Computed values

Within PBE0-D3(BJ)//ωB97X-D3(BJ), the gas-phase reaction e + MnI(CO)₃ → CO⁺ + MnI(CO)₂ + 2e (remark: not checked against measurements; a ground state's spin is unsure) is found to have a thermochemical onset at 0 K of 14.70 eV.

Within r2SCAN, an O atom (bonded to 2 In and 1 Ga; 2.78 Å from the defect) at an O vacancy (charge +2; the missing O was bonded to 2 In and 2 Ga; nearest metals In at 2.3 Å, Ga at 2.5 Å, In at 2.6 Å, Ga at 3.0 Å and Ga at 3.3 Å) in amorphous InGaZnO₄ with a low mass density of 5.53 g cm⁻³ (remark: not checked against measurements; a learned potential made the glass; without the cell's charged background, about 0.2 eV higher per unit of positive charge; with the core hole its sign may differ) is found to have an initial-state O 1s core-level binding energy shift relative to the O average in the defect-free film of 0.51 eV and an initial-state chemical shift of the O 1s XPS binding energy from the same atom's defect-free value of 0.58 eV.

Within rev-vdW-DF2, the reaction RhCl(CO)2* + AlCl2* → Rh(CO)2* + AlCl3* on Al/Rh-terminated RhAl(110) (remark: close to its periodic image, so may depend on the cell's size; the saddle is only one stage's, and another may be higher; DFT didn't follow the whole path) is found to have a r(Rh···Cl) of the scissile bond in the transition structure of 4.37 angstrom, a TS Cl···Al distance (bond formation) of 2.26 angstrom, an absolute value of the transition-state imaginary frequency, frozen slab of 24 1/cm, a Bader charge on the adsorbate in the transition state (net) of -0.80 e and a zero-point energy correction to the forward activation energy of 0.00 eV.

The etch step (*Si)2(*SiH)SiF + F2(g) → (*Si)2SiF2 + *SiHF (F2 breaking the Si-Si dimer bond) on Si(100)-(2×1), with one H on each dimer atom (1.18 nm² cell) was studied in ωB97M-V//r²SCAN+rVV10 (remark: not checked against measurements), where its ΔE from the separated reactants to the product equals -8.33 eV and its product energy relative to the isolated reactants, at the most favourable site found equals -8.40 eV.

cubic magnesia (MgO) (Fm-3m) ((110)[001] shear loading, all other σij = 0) was studied in r2SCAN, where its deformation energy (1.4% strain in shear) equals 0.9 meV/atom, its deformation energy (3.5% strain in shear) equals 5.6 meV/atom, its deformation energy (7% strain in shear) equals 22.5 meV/atom, its deformation energy (10.5% strain in shear) equals 50.7 meV/atom, its deformation energy (14% strain in shear) equals 90.2 meV/atom and its deformation energy (17.5% strain in shear) equals 141.2 meV/atom.

the product complex of the gas-phase protolysis Ti(N(CH3)2)4 + HCOOH → Ti(N(CH3)2)3(HCOO) + HN(CH3)2 (in the singlet electronic state) was studied in ωB97M-V//ωB97X-D3(BJ) (remark: not checked against measurements), where its H(298 K) − ΣH(free reactants, 298 K) equals -136.2 kJ mol⁻¹.

Within HSE06, the vacancy-silicon pair (V_Al–Si_Al) in alpha-aluminium oxide (R-3c) (charge -1, spin 1/2, about C1 symmetry, nucleus: Al with 6 O at 1.91 to 1.93 Å, part of the defect, 3.75 Å from the atom with the most spin) (remark: the isotropic part lacks core polarization) is found to have an isotropic component of the aluminum-27 hyperfine interaction of -0.36 MHz and a ²⁷Al anisotropic hyperfine constant b (A∥ = a + 2b) of 0.35 MHz.

Within CCSD(T)//ωB97X-D3(BJ), the gas-phase EI fragmentation pathway NbO₂F + e⁻ → NbOF + O⁺ + 2e⁻ (remark: not checked against measurements; a large triples correction) is found to have a thermochemical onset at 0 K of 20.42 eV.

Within PBEsol, perovskite SrTiO3 with 1 Sc for Ti and 1 Nb for Ti in 4 formula units (lowest arrangement found, stress-free, space group P1, pseudocubic axes a ≤ b ≤ c) (remark: not checked against measurements) is found to have a lattice parameter a of 3.941 angstrom, a b-axis length of 3.945 angstrom, a lattice constant c of 3.973 angstrom, a Vf.u. of 61.76 Å3, an avg. ∠M–X–M (X = anion linking MX₆ octahedra) of 166.0 deg and a maximum lattice angle deviation from 90° of 0.1 deg.

Within transition-state theory on ωB97M-V//r²SCAN+rVV10, the reaction O-H* + Ru(PhEt)(Et-chd) → O-Ru(PhEt)(Et-chd·H)* (Ru(PhEt)(Et-chd) = (1-ethyl-1,4-cyclohexadiene)(ethylbenzene)ruthenium) at a full inhibitor layer of bis(dimethylamino)dimethylsilane (bound by SiMe2(NMe2)2 + H* → SiC4H12N* + C2H7N; 0.7 per nm²) on methyl-functionalized amorphous SiO₂ (model of SiOCH) with 2.8 Si-CH₃/nm² and 1.4 OH/nm² (1.45 nm² slab cell, gas phase at 10 Pa) (remark: not checked against measurements; one patch of a glass that a learned potential made; the product can fall back, so it assumes a further step that takes 1 s; the slab may have a lower form; with estimated vibrations) is found to have a common logarithm of the net per-site reaction rate in s⁻¹ at 150 °C, competition from other reactions ignored of -15.6, a common logarithm of the net per-site reaction rate in s⁻¹ at 250 °C, competition from other reactions ignored of -15.4 and a common logarithm of the net per-site reaction rate in s⁻¹ at 350 °C, competition from other reactions ignored of -15.5.

Within rev-vdW-DF2, the reaction SiH(CH3)2* → SiHCH3* + CH3* on Ir(111) (remark: this method missed its lab check; the path may rise further; only an estimate, as no saddle converged; a reactant or product has no intact minimum; further bonds break past the saddle) is found to have an activation energy (Ea) relative to the adsorbed reactant state of 0.10 eV.

Within B3LYP-D4/C-PCM, Sn–O bond cleavage in Sn(OH)₃-OSn(OH)₃ (a cluster model of SnO₂) by HF together with H₃O⁺ in aqueous solution (3 additional explicit water molecules, 1 M preassociated etchant, incoming ligand binds to the metal first) (remark: this method missed its lab check; the metal has fewer neighbors than in many solids, so may react far more easily than its film; the metal may hold too few waters; ωB97M-V's barriers on metals are below measured ones; forms with a further bridge, which can be much lower, were left out) is found to have a Gibbs free energy at 25 °C of the upper point relative to the lower point (points taken from the ωB97M-V barrier) of 47.6 kJ mol⁻¹.

Within r2SCAN, slip by 1/2[1-10] on the (111) plane in cubic indium(III) arsenide (InAs) (F-43m) (on the shuffle plane, slip plane stretched equibiaxially by 2%) (remark: not checked against measurements) is found to have an unstable SFE with out-of-plane relaxation only of 911 mJ/m², a fractional slip displacement at the energy maximum, relaxed only along the plane normal of 0.5 and a τ_max (relaxed only along the normal) of 6.95 GPa.

the gas-phase reaction HfCp2Cl2 + SiH(NH2)3 → HfHCp2Cl + SiCl(NH2)3 (second reactant: a molecular model of a hydride on nitride; surface modeled: silicon nitride) was studied in ωB97X-D3(BJ), where its r(Hf–H) for the bond formed in the first product equals 1.83 angstrom, its first-product Mayer bond order for the newly created Hf–H bond equals 0.95, its Hirshfeld atomic charge of hafnium in product 1 equals 0.45 e, its r(Si–Cl) for the bond formed in the second product equals 2.07 angstrom, its Mayer bond order (MBO) of the newly formed Si–Cl bond in the second product equals 1.10 and its charge on the silicon centre in the second product by Hirshfeld partitioning equals 0.44 e.

Within r²SCAN-D4//ωB97X-D3(BJ), the gas-phase ion-pair formation e⁻ + SnMe2(NMe2) → SnMe(NMe2)⁺ + CH3⁻ + e⁻ (remark: not checked against measurements) is found to have a thermochemical onset at 0 K of 8.62 eV.

Within RPBE on rescaled r²SCAN geometries, N trapped at a vacancy of Al in TiAl3 (I4/mmm) (the lowest of the inequivalent Al sites, N next to 3 Al and 2 Ti, including the vacancy's formation, N taken from NH3 with release of H2, removed Al referred to the pure element) (remark: not checked against measurements) is found to have an E_sol (no ZPE) of 1.77 eV and a zero-point-corrected dissolution energy (zero-point term from r²SCAN) of 1.36 eV.